Computed values

- Sr2PtSbN in #123: r2SCAN+rVV10 formation energy -0.92 eV/atom
- CaZn2IrO6 in #15: r²SCAN C46 -3.2 GPa
- LiPdAu2O4 in #12: r²SCAN unscreened intraband plasma energy 3.32 eV, lowest of the three principal unscreened plasma energies 1.32 eV, lowest bulk plasmon energy 7.98 eV, solar absorptivity of the opaque material 61 %, luminous transmittance of a 10 nm thick film 41 %, width of the hyperbolic region 0.59 eV
- CsGdSeS in #186: r2SCAN+rVV10 shifted to the HSE06 gap refractive index n (λ → ∞) 2.26, optical dielectric constant 5.09, index of refraction at 589 nm 2.39, zero-frequency electronic birefringence Δn(0) 0.071, birefringence at 589 nm 0.102, Abbe value 11
- YMg3Pd2 in P6/mmm: r²SCAN imaginary part of the dielectric constant due to interband transitions at 3 eV 7.5, imaginary part of the dielectric constant due to interband transitions at 5 eV 3.7
- Ca2RhPd3Ga4 in #115: r²SCAN L* value 86, CIE 1976 a* coordinate -3, CIE 1976 b* coordinate 8, metric chroma C*ab 8
- Nb2Ni2Rh in #127: r²SCAN formation energy -0.32 eV/atom
- RbK2Np3S8 in #8: HSE theoretical band gap 1.39 eV
- C10H12N4OS in #2: r2SCAN+rVV10 energy offset between the first and second valence bands 0.16 eV
- LiTl2LaCl6 in P21/c: r2SCAN+rVV10 Tl 6s electron count per atom (filled states) 2.0, mean energy of the filled thallium 6s states measured from the valence band edge -2.74 eV, Tl 6p electron count per atom (filled states) 0.7, La 5d electron count per atom (filled states) 1.6, La 4f electron count per atom (filled states) 0.2, mean energy of the filled lanthanum 4f states measured from the valence band edge -1.28 eV
- RbLiNpO3 in #63: r²SCAN Li–O nearest-neighbor distance 1.90 Å, Np–O nearest-neighbor distance 2.25 Å, Rb–O nearest-neighbor distance 3.03 Å
- SrNiF5 in C2/c: r2SCAN+U electron effective mass 7.70 m0